Simulation summary

gas-phase reaction HfCpCl3 + cyclo[OSiH2OSiH2OSiH2] → Hf(OSiH2OSiH2OSiH2Cl)CpCl2, second reactant: a molecular model of a siloxane ring of three Si; surface modeled: silica | ωB97M-V//ωB97X-D3(BJ) | Eckart tunneling factor at the highest transition state (100 °C): 1 | Eckart tunneling factor at the highest transition state (200 °C): 1 | Eckart tunneling factor at the highest transition state (300 °C): 1 | Eckart tunneling factor at the highest transition state (400 °C): 1
gas-phase reaction Al(CH3)3 + SiCl(OSiH3)3 → Al(CH3)2Cl + Si(CH3)(OSiH3)3, second reactant: a molecular model of a chloride; surface modeled: silica | ωB97M-V//ωB97X-D3(BJ) | Eckart tunneling factor at the highest transition state (100 °C): 1 | Eckart tunneling factor at the highest transition state (200 °C): 1 | Eckart tunneling factor at the highest transition state (300 °C): 1 | Eckart tunneling factor at the highest transition state (400 °C): 1
the gas-phase silylation Zn(C2H5)2 + SiHCl3 → Zn(SiCl3)(C2H5) + C2H6 | ωB97M-V//ωB97X-D3(BJ) | Eckart tunneling factor at the highest transition state (100 °C): 5.7 | Eckart tunneling factor at the highest transition state (200 °C): 2.6 | Eckart tunneling factor at the highest transition state (300 °C): 1.8 | Eckart tunneling factor at the highest transition state (400 °C): 1.5
gas-phase abstraction Ru(PhEt)(chd) + H → Ru(cyclo[CH2CHCHCHCHCH])(PhEt) + H2, PhEt: ethylbenzene, chd: 1,3-cyclohexadiene | ωB97M-V//ωB97X-D3(BJ) | Eckart tunneling factor at the highest transition state (100 °C): 2.2 | Eckart tunneling factor at the highest transition state (200 °C): 1.7 | Eckart tunneling factor at the highest transition state (300 °C): 1.4 | Eckart tunneling factor at the highest transition state (400 °C): 1.3
gas-phase reaction Si(CH3)3(N(CH3)2) + Si(NH2)4 → Si(CH3)3(NH2) + Si(NH2)3(N(CH3)2), second reactant: a molecular model of an amino group; surface modeled: silicon nitride | ωB97M-V//ωB97X-D3(BJ) | Eckart tunneling factor at the highest transition state (100 °C): 1 | Eckart tunneling factor at the highest transition state (200 °C): 1 | Eckart tunneling factor at the highest transition state (300 °C): 1 | Eckart tunneling factor at the highest transition state (400 °C): 1
gas-phase reaction Ru(C2H5)Cp(CO)2 + cyclo[OSiH2OSiH2OSiH2] → Ru(OSiH2OSiH2OSiH2CH2CH3)Cp(CO)2, second reactant: a molecular model of a siloxane ring of three Si; surface modeled: silica | ωB97M-V//ωB97X-D3(BJ) | Eckart tunneling factor at the highest transition state (100 °C): 1 | Eckart tunneling factor at the highest transition state (200 °C): 1 | Eckart tunneling factor at the highest transition state (300 °C): 1 | Eckart tunneling factor at the highest transition state (400 °C): 1
gas-phase ligand exchange between TaCl5 and SiH2I2 to form TaCl4I and SiH2ClI | ωB97M-V//ωB97X-D3(BJ) | Eckart tunneling factor at the highest transition state (100 °C): 1 | Eckart tunneling factor at the highest transition state (200 °C): 1 | Eckart tunneling factor at the highest transition state (300 °C): 1 | Eckart tunneling factor at the highest transition state (400 °C): 1
gas-phase reaction MoCl5 + Si(NH2)(OSiH3)3 → Mo(NH2)Cl4 + SiCl(OSiH3)3, second reactant: a molecular model of an amino group on oxide; surface modeled: silicon oxynitride | ωB97M-V//ωB97X-D3(BJ) | Eckart tunneling factor at the highest transition state (100 °C): 1 | Eckart tunneling factor at the highest transition state (200 °C): 1 | Eckart tunneling factor at the highest transition state (300 °C): 1 | Eckart tunneling factor at the highest transition state (400 °C): 1
gas-phase ligand exchange between SiF4 and AlCl3 to form SiClF3 and AlCl2F | ωB97M-V//ωB97X-D3(BJ) | Eckart tunneling factor at the highest transition state (100 °C): 1 | Eckart tunneling factor at the highest transition state (200 °C): 1 | Eckart tunneling factor at the highest transition state (300 °C): 1 | Eckart tunneling factor at the highest transition state (400 °C): 1
homogeneous gas reaction of PtCl2(CO) with N2O yielding PtOCl2(CO) and N2 by transfer of an oxygen atom | ωB97M-V//ωB97X-D3(BJ) | Eckart tunneling factor at the highest transition state (100 °C, singlet path): 2 | Eckart tunneling factor at the highest transition state (200 °C, singlet path): 1.5 | Eckart tunneling factor at the highest transition state (300 °C, singlet path): 1.3 | Eckart tunneling factor at the highest transition state (400 °C, singlet path): 1.2
gas-phase reaction Al(CH3)3 + SiF(OH)(OSiH3)2 → Al(OSiF(OSiH3)2)(CH3)2 + CH4, second reactant: a molecular model of a silanol beside a fluoride; surface modeled: silica | ωB97M-V//ωB97X-D3(BJ) | Eckart tunneling factor at the highest transition state (100 °C): 1 | Eckart tunneling factor at the highest transition state (200 °C): 1 | Eckart tunneling factor at the highest transition state (300 °C): 1 | Eckart tunneling factor at the highest transition state (400 °C): 1
the gas-phase protolysis IrF6 + CH3OH → Ir(CH3O)F5 + HF | ωB97M-V//ωB97X-D3(BJ) | Eckart tunneling factor at the highest transition state (100 °C): 1 | Eckart tunneling factor at the highest transition state (200 °C): 1 | Eckart tunneling factor at the highest transition state (300 °C): 1 | Eckart tunneling factor at the highest transition state (400 °C): 1
the gas-phase reaction CoCp(CO)2 + Si(NH2)4 → Co(NH2)(CO)2 + Si(NH2)3(cyclo[CHCHCHCHCH]), second reactant: a molecular model of an amino group; surface modeled: silicon nitride | ωB97M-V//ωB97X-D3(BJ) (remark: another of the model's groups binds in the highest saddle, which may lie too low) | Eckart tunneling factor at the highest transition state (100 °C, triplet path): 1 | Eckart tunneling factor at the highest transition state (200 °C, triplet path): 1 | Eckart tunneling factor at the highest transition state (300 °C, triplet path): 1 | Eckart tunneling factor at the highest transition state (400 °C, triplet path): 1
the gas-phase ligand exchange Rh(acac)(cod) + Al(CH3)3 → Rh(CH3)(cod) + Al(acac)(CH3)2, acac: acetylacetonate, cod: 1,5-cyclooctadiene | ωB97M-V//ωB97X-D3(BJ) | Eckart tunneling factor at the highest transition state (100 °C): 1 | Eckart tunneling factor at the highest transition state (200 °C): 1 | Eckart tunneling factor at the highest transition state (300 °C): 1 | Eckart tunneling factor at the highest transition state (400 °C): 1
gas-phase reaction HfI4 + Si(NH2)(OSiH3)3 → Hf(NH2)I3 + SiI(OSiH3)3, second reactant: a molecular model of an amino group on oxide; surface modeled: silicon oxynitride | ωB97M-V//ωB97X-D3(BJ) (remark: another of the model's groups binds in the highest saddle, which may lie too low) | Eckart tunneling factor at the highest transition state (100 °C): 1 | Eckart tunneling factor at the highest transition state (200 °C): 1 | Eckart tunneling factor at the highest transition state (300 °C): 1 | Eckart tunneling factor at the highest transition state (400 °C): 1
gas-phase reaction CoCp(CO) + HOSiH2OSiH2OH → CoH(OSiH2OSiH2OH)Cp(CO), second reactant: a molecular model of a pair of neighbouring silanols; surface modeled: silica | ωB97M-V//ωB97X-D3(BJ) | Eckart tunneling factor at the highest transition state (100 °C, singlet path): 2.9 | Eckart tunneling factor at the highest transition state (200 °C, singlet path): 1.9 | Eckart tunneling factor at the highest transition state (300 °C, singlet path): 1.5 | Eckart tunneling factor at the highest transition state (400 °C, singlet path): 1.3
vapor-phase conversion of AlCl3 and SiH3 into AlCl2 and SiH3Cl by an abstraction mechanism | ωB97M-V//ωB97X-D3(BJ) | Eckart tunneling factor at the highest transition state (100 °C): 1 | Eckart tunneling factor at the highest transition state (200 °C): 1 | Eckart tunneling factor at the highest transition state (300 °C): 1 | Eckart tunneling factor at the highest transition state (400 °C): 1
formation of Rh(NH2)2Cl(PF3)2 from RhCl(PF3)2 and N2H4 by gas-phase oxidative addition | ωB97M-V//ωB97X-D3(BJ) (remark: spin-contaminated) | Eckart tunneling factor at the highest transition state (100 °C, singlet path): 1.4 | Eckart tunneling factor at the highest transition state (200 °C, singlet path): 1.2 | Eckart tunneling factor at the highest transition state (300 °C, singlet path): 1.1 | Eckart tunneling factor at the highest transition state (400 °C, singlet path): 1.1
the gas-phase protolysis Pt(MeCp)(CH3)3 + HCl → Pt(CH3)3Cl + MeCpH, MeCpH: 1-methylcyclopentadiene | ωB97M-V//ωB97X-D3(BJ) | Eckart tunneling factor at the highest transition state (100 °C): 1 | Eckart tunneling factor at the highest transition state (200 °C): 1 | Eckart tunneling factor at the highest transition state (300 °C): 1 | Eckart tunneling factor at the highest transition state (400 °C): 1
gas-phase ligand exchange between WCl5 and SiH2Cl2 to form WHCl4 and SiHCl3 | ωB97M-V//ωB97X-D3(BJ) | Eckart tunneling factor at the highest transition state (100 °C): 1 | Eckart tunneling factor at the highest transition state (200 °C): 1 | Eckart tunneling factor at the highest transition state (300 °C): 1 | Eckart tunneling factor at the highest transition state (400 °C): 1
the gas-phase abstraction SiHCl3 + NH2 → SiCl3 + NH3 | ωB97M-V//ωB97X-D3(BJ) | Eckart tunneling factor at the highest transition state (100 °C): 1.9 | Eckart tunneling factor at the highest transition state (200 °C): 1.5 | Eckart tunneling factor at the highest transition state (300 °C): 1.3 | Eckart tunneling factor at the highest transition state (400 °C): 1.2
the gas-phase insertion SiH3N(CH3)2 + SiCl2 → CH3N(CH3)SiH2SiHCl2 | ωB97M-V//ωB97X-D3(BJ) | Eckart tunneling factor at the highest transition state (100 °C): 1.1 | Eckart tunneling factor at the highest transition state (200 °C): 1 | Eckart tunneling factor at the highest transition state (300 °C): 1 | Eckart tunneling factor at the highest transition state (400 °C): 1
gas-phase ligand exchange between Rh(CH2CHCH2)3 and SiH2Cl2 to form RhH(CH2CHCH2)2 and SiHCl2CH2CHCH2 | ωB97M-V//ωB97X-D3(BJ) | Eckart tunneling factor at the highest transition state (100 °C): 1 | Eckart tunneling factor at the highest transition state (200 °C): 1 | Eckart tunneling factor at the highest transition state (300 °C): 1 | Eckart tunneling factor at the highest transition state (400 °C): 1
the gas-phase silylation Al(CH3)2Cl + SiH4 → Al(SiH3)(CH3)2 + HCl | ωB97M-V//ωB97X-D3(BJ) | Eckart tunneling factor at the highest transition state (100 °C): 0.96 | Eckart tunneling factor at the highest transition state (200 °C): 0.96 | Eckart tunneling factor at the highest transition state (300 °C): 0.96 | Eckart tunneling factor at the highest transition state (400 °C): 0.96
the gas-phase reaction Hf(CH3)2Cp2 + C6H5OH → Hf(OC6H5)(CH3)Cp2 + CH4, second reactant: a molecular model of a phenolic hydroxyl; surface modeled: an oxidised carbon mask, or a resist | ωB97M-V//ωB97X-D3(BJ) | Eckart tunneling factor at the highest transition state (100 °C): 1.4 | Eckart tunneling factor at the highest transition state (200 °C): 1.2 | Eckart tunneling factor at the highest transition state (300 °C): 1.2 | Eckart tunneling factor at the highest transition state (400 °C): 1.1
TiBr4 + SiH2Cl2 → Ti(SiHCl2)Br3 + HBr (silylation, gas phase) | ωB97M-V//ωB97X-D3(BJ) | Eckart tunneling factor at the highest transition state (100 °C): 1.1 | Eckart tunneling factor at the highest transition state (200 °C): 1.1 | Eckart tunneling factor at the highest transition state (300 °C): 1.1 | Eckart tunneling factor at the highest transition state (400 °C): 1
gas-phase reaction Ga(C2H5)3 + N2H4 → Ga(NH2NH)(C2H5)2 + C2H6 | ωB97M-V//ωB97X-D3(BJ) | Eckart tunneling factor at the highest transition state (100 °C): 7 | Eckart tunneling factor at the highest transition state (200 °C): 3 | Eckart tunneling factor at the highest transition state (300 °C): 2 | Eckart tunneling factor at the highest transition state (400 °C): 1.7
the gas-phase ligand exchange HfI4 + Al(CH3)3 → Hf(CH3)I3 + Al(CH3)2I | ωB97M-V//ωB97X-D3(BJ) | Eckart tunneling factor at the highest transition state (100 °C): 1 | Eckart tunneling factor at the highest transition state (200 °C): 1 | Eckart tunneling factor at the highest transition state (300 °C): 1 | Eckart tunneling factor at the highest transition state (400 °C): 1
gas-phase reaction MoO2Br2 + Si(OH)(CH3)(OSiH3)2 → MoO2(OSi(CH3)(OSiH3)2)Br + HBr, second reactant: a molecular model of a silanol beside a methyl; surface modeled: a low-k organosilicate | ωB97M-V//ωB97X-D3(BJ) | Eckart tunneling factor at the highest transition state (100 °C): 1.3 | Eckart tunneling factor at the highest transition state (200 °C): 1.2 | Eckart tunneling factor at the highest transition state (300 °C): 1.1 | Eckart tunneling factor at the highest transition state (400 °C): 1.1
the gas-phase protolysis MoOCl4 + CH3OH → MoO(CH3O)Cl3 + HCl | ωB97M-V//ωB97X-D3(BJ) | Eckart tunneling factor at the highest transition state (100 °C): 1.4 | Eckart tunneling factor at the highest transition state (200 °C): 1.2 | Eckart tunneling factor at the highest transition state (300 °C): 1.2 | Eckart tunneling factor at the highest transition state (400 °C): 1.1
the gas-phase ligand exchange Ni(acac)2 + AlH3 → NiH(acac) + AlH2(acac), acac: acetylacetonate | ωB97M-V//ωB97X-D3(BJ) | Eckart tunneling factor at the highest transition state (100 °C): 1 | Eckart tunneling factor at the highest transition state (200 °C): 1 | Eckart tunneling factor at the highest transition state (300 °C): 1 | Eckart tunneling factor at the highest transition state (400 °C): 1
gas-phase reaction Ru(dmbd)(CO)2 + cyclo[NHSiH2NHSiH2] → RuH(cyclo[NSiH2NHSiH2])(dmbd)(CO)2, second reactant: a molecular model of a silazane ring of two Si; surface modeled: silicon nitride; dmbd: 2,3-dimethylbutadiene | ωB97M-V//ωB97X-D3(BJ) | Eckart tunneling factor at the highest transition state (100 °C): 2.3 | Eckart tunneling factor at the highest transition state (200 °C): 1.7 | Eckart tunneling factor at the highest transition state (300 °C): 1.4 | Eckart tunneling factor at the highest transition state (400 °C): 1.3